First-principles data

Calculations on monoclinic La$_{3}$Si$_{3}$Sb (P2/m, monoclinic) with DFT (r2SCAN) yield a volume per atom of 28.1 Å³/atom.